Q: What does r2SCAN give for CuMg$_{30}$ZnO$_{32}$ (P4/mmm)?
A: The formation energy per atom is -2.85 eV per atom.

Task: estimate the r2SCAN result for MnAl (Pmma).
Answer: formation energy per atom -0.31 eV per atom
Measurements on MnAl (phase not stated) find a formation enthalpy of -43.4 kJ/mol, or -0.225 eV/atom.

Q: What does r²SCAN+U give for AuV2O6 (C2/c)?
A: The formation energy per atom is -1.74 eV per atom.

Task: estimate the r2SCAN result for Hf$_{3}$Al$_{2}$N (P4$_{1}$32).
Answer: formation energy per atom -0.91 eV per atom

Q: What does r2SCAN give for YMg$_{2}$CBi (P4/mmm)?
A: The formation energy per atom is -0.42 eV per atom.

Q: What does r2SCAN give for ScAgZnGa (F$\bar{4}$3m)?
A: The formation energy per atom is -0.31 eV per atom.

Task: estimate the r2SCAN result for Ba3Pt4In4 (Immm).
Answer: formation energy per atom -0.83 eV per atom

Q: What does r2SCAN give for SrCuGe (Imm2)?
A: The formation energy per atom is -0.41 eV per atom.

Q: What does r2SCAN give for Cu3Au4Al2 (C2/m)?
A: The formation energy per atom is -0.21 eV per atom.

Q: What does r²SCAN+rVV10 give for Cs$_{2}$BaZnBi$_{2}$ (Pmc2$_{1}$)?
A: The formation energy per atom is -0.65 eV per atom.

Q: What does r²SCAN+U+rVV10 give for TlAgFeCl$_{5}$ (C2/c)?
A: The formation energy per atom is -0.96 eV per atom.

Task: estimate the r2SCAN result for TiVW$_{6}$ (P4/mmm).
Answer: formation energy per atom -0.07 eV per atom

Task: estimate the r2SCAN result for Ta$_{2}$Se (C2/m).
Answer: formation energy per atom -0.48 eV per atom

Q: What does r²SCAN+rVV10 give for Ag$_{2}$SeBr$_{8}$ (P$\bar{1}$)?
A: The formation energy per atom is -0.19 eV per atom.

Q: What does r2SCAN give for AgAu$_{3}$Zn (P$\bar{1}$)?
A: The formation energy per atom is -0.14 eV per atom.

Task: estimate the r2SCAN result for Ba$_{3}$Ag$_{4}$Sn$_{4}$ (Immm).
Answer: formation energy per atom -0.50 eV per atom